DFT results

In₈Sn₂O₁₅ (space group C2/c), wavelength: 633, thickness: 10 / r²SCAN / least plasma energy over polarisations: 2.95 eV / ratio of the second-greatest to the greatest of the three principal plasma energies: 0.96 / width of the clear window above the lowest plasmon: 3.05 eV / reflectance at 633 nm: 1 % / plasmonic quality −ε1/ε2 at 633 nm: 0.00 / lightness L*: 17
CaTaN₂ (space group Fd3̄m) / r²SCAN / least plasma energy over polarisations: 4.28 eV / ratio of the second-greatest to the greatest of the three principal plasma energies: 1 / share of sunlight that a flat surface absorbs: 50 % / transmittance of daylight through a film 10 nm thick: 78 % / plasmonic quality −ε1/ε2 at 633 nm: 1.06 / reflectance at 633 nm: 54 %
CsBa₅Ta₄Nb₂O₁₈ (space group Pmmm), wavelength: 633, thickness: 10 / PBEsol / least plasma energy over polarisations: 3.22 eV / ratio of the second-greatest to the greatest of the three principal plasma energies: 0.98 / width of the clear window above the lowest plasmon: 2.47 eV / reflectance at 633 nm: 41 % / plasmonic quality −ε1/ε2 at 633 nm: 0.70 / lightness L*: 30
Y₅GeTe₄ (space group I4/m) / r²SCAN+rVV10 / least plasma energy over polarisations: 3.93 eV / ratio of the second-greatest to the greatest of the three principal plasma energies: 0.87 / share of sunlight that a flat surface absorbs: 58 % / transmittance of daylight through a film 10 nm thick: 51 % / plasmonic quality −ε1/ε2 at 633 nm: 0.00 / reflectance at 633 nm: 26 %
Ba₁₇O₁₆ (space group I4/m) / r²SCAN / least plasma energy over polarisations: 1.43 eV / ratio of the second-greatest to the greatest of the three principal plasma energies: 0.59 / share of sunlight that a flat surface absorbs: 84 % / plasmonic quality −ε1/ε2 at 1550 nm: 1.90 / reflectance at 1550 nm: 31 % / contrast of the reflectance between polarisations at 1550 nm: 80 points
MgZr2N3 (space group I41/amd) / r²SCAN / least plasma energy over polarisations: 3.87 eV / ratio of the second-greatest to the greatest of the three principal plasma energies: 1 / share of sunlight that a flat surface absorbs: 49 % / transmittance of daylight through a film 200 nm thick: 10 % / plasmonic quality −ε1/ε2 at 555 nm: 0.00 / reflectance at 555 nm: 9 %
TaNb₂N₄ (space group I4/mmm), wavelength: 633, thickness: 10 / PBEsol / least plasma energy over polarisations: 3.47 eV / ratio of the second-greatest to the greatest of the three principal plasma energies: 1 / reflectance at 633 nm: 61 % / plasmonic quality −ε1/ε2 at 633 nm: 0.71 / lightness L*: 73 / redness a*: 9
Nb5N6 (space group P63/mcm), wavelength: 633, thickness: 10 / PBEsol / least plasma energy over polarisations: 2.71 eV / ratio of the second-greatest to the greatest of the three principal plasma energies: 0.83 / reflectance at 633 nm: 51 % / plasmonic quality −ε1/ε2 at 633 nm: 0.00 / lightness L*: 76 / redness a*: -2
Mg8Ti2CO9 (space group R-3m) / r²SCAN / least plasma energy over polarisations: 0.00 eV / ratio of the second-greatest to the greatest of the three principal plasma energies: 1 / share of sunlight that a flat surface absorbs: 70 % / transmittance of daylight through a film 200 nm thick: 6 % / plasmonic quality −ε1/ε2 at 555 nm: 0.00 / reflectance at 555 nm: 10 %
Li7Pb2 (space group P-3m1) / r²SCAN / least plasma energy over polarisations: 2.70 eV / ratio of the second-greatest to the greatest of the three principal plasma energies: 1 / share of sunlight that a flat surface absorbs: 50 % / transmittance of daylight through a film 10 nm thick: 46 % / plasmonic quality −ε1/ε2 at 532 nm: 0.00 / reflectance at 532 nm: 33 %
CsNa₂As₄ (space group P4/mmm) / r²SCAN / least plasma energy over polarisations: 0.55 eV / ratio of the second-greatest to the greatest of the three principal plasma energies: 1 / share of sunlight that a flat surface absorbs: 29 % / transmittance of daylight through a film 10 nm thick: 66 % / plasmonic quality −ε1/ε2 at 555 nm: 7.26 / reflectance at 555 nm: 69 %
InGaVO₄ (space group R3m) / r²SCAN / least plasma energy over polarisations: 1.28 eV / ratio of the second-greatest to the greatest of the three principal plasma energies: 1 / share of sunlight that a flat surface absorbs: 67 % / transmittance of daylight through a film 10 nm thick: 83 % / plasmonic quality −ε1/ε2 at 633 nm: 0.28 / reflectance at 633 nm: 34 %
LaMg₂N₂ (space group P3̄m1) / r²SCAN / least plasma energy over polarisations: 0.45 eV / ratio of the second-greatest to the greatest of the three principal plasma energies: 1 / share of sunlight that a flat surface absorbs: 59 % / transmittance of daylight through a film 10 nm thick: 79 % / plasmonic quality −ε1/ε2 at 633 nm: 0.00 / reflectance at 633 nm: 24 %
SrY₃Te₄ (space group I4/mmm) / r²SCAN / least plasma energy over polarisations: 2.92 eV / ratio of the second-greatest to the greatest of the three principal plasma energies: 1 / share of sunlight that a flat surface absorbs: 50 % / transmittance of daylight through a film 200 nm thick: 10 % / plasmonic quality −ε1/ε2 at 555 nm: 0.00 / reflectance at 555 nm: 6 %
WRe₈C (space group Pmn2₁), wavelength: 633, thickness: 10 / r²SCAN / least plasma energy over polarisations: 3.02 eV / ratio of the second-greatest to the greatest of the three principal plasma energies: 0.97 / reflectance at 633 nm: 53 % / plasmonic quality −ε1/ε2 at 633 nm: 0.00 / lightness L*: 78 / redness a*: 0.00
LaMnO3 (space group Pnma) / r²SCAN / least plasma energy over polarisations: 2.81 eV / ratio of the second-greatest to the greatest of the three principal plasma energies: 1 / share of sunlight that a flat surface absorbs: 73 % / transmittance of daylight through a film 10 nm thick: 94 % / plasmonic quality −ε1/ε2 at 633 nm: 0.00 / reflectance at 633 nm: 6 %
DyAl₂C₂ (space group P3̄m1) / r²SCAN / least plasma energy over polarisations: 1.44 eV / ratio of the second-greatest to the greatest of the three principal plasma energies: 1 / share of sunlight that a flat surface absorbs: 49 % / transmittance of daylight through a film 200 nm thick: 0.00 % / plasmonic quality −ε1/ε2 at 555 nm: 0.00 / reflectance at 555 nm: 24 %
Y4TaN5 (space group I4/m) / r²SCAN / least plasma energy over polarisations: 4.27 eV / ratio of the second-greatest to the greatest of the three principal plasma energies: 0.83 / share of sunlight that a flat surface absorbs: 47 % / transmittance of daylight through a film 200 nm thick: 13 % / plasmonic quality −ε1/ε2 at 555 nm: 0.00 / reflectance at 555 nm: 6 %
Sr₆CaBi₂F₁₀ (space group I4/mmm) / r²SCAN / least plasma energy over polarisations: 0.00 eV / ratio of the second-greatest to the greatest of the three principal plasma energies: 1 / share of sunlight that a flat surface absorbs: 50 % / transmittance of daylight through a film 10 nm thick: 99 % / plasmonic quality −ε1/ε2 at 633 nm: 0.00 / reflectance at 633 nm: 61 %
NbNCl (space group Pmmn) / r²SCAN / least plasma energy over polarisations: 0.16 eV / ratio of the second-greatest to the greatest of the three principal plasma energies: 0.36 / share of sunlight that a flat surface absorbs: 60 % / transmittance of daylight through a film 10 nm thick: 83 % / plasmonic quality −ε1/ε2 at 633 nm: 0.00 / reflectance at 633 nm: 45 %
CdBi2O (space group Pmna), wavelength: 1550, thickness: 10 / r²SCAN / least plasma energy over polarisations: 0.92 eV / ratio of the second-greatest to the greatest of the three principal plasma energies: 0.62 / reflectance at 1550 nm: 68 % / plasmonic quality −ε1/ε2 at 1550 nm: 0.00 / lightness L*: 90 / redness a*: 0.00
Ca₆Ti₃Ta₅N₁₄ (space group P2/m), wavelength: 555, thickness: 200 / r²SCAN / least plasma energy over polarisations: 1.76 eV / ratio of the second-greatest to the greatest of the three principal plasma energies: 0.99 / width of the clear window above the lowest plasmon: 0.00 eV / reflectance at 555 nm: 19 % / plasmonic quality −ε1/ε2 at 555 nm: 0.00 / lightness L*: 50
Li4CuZnSi2 (space group P-4m2), wavelength: 633, thickness: 10 / PBEsol / least plasma energy over polarisations: 5.37 eV / ratio of the second-greatest to the greatest of the three principal plasma energies: 1 / width of the clear window above the lowest plasmon: 0.39 eV / reflectance at 633 nm: 24 % / plasmonic quality −ε1/ε2 at 633 nm: 0.00 / lightness L*: 67
Li₃Ge (space group P6₃/mcm) / r²SCAN / least plasma energy over polarisations: 1.92 eV / ratio of the second-greatest to the greatest of the three principal plasma energies: 0.25 / share of sunlight that a flat surface absorbs: 35 % / transmittance of daylight through a film 10 nm thick: 31 % / plasmonic quality −ε1/ε2 at 532 nm: 0.84 / reflectance at 532 nm: 70 %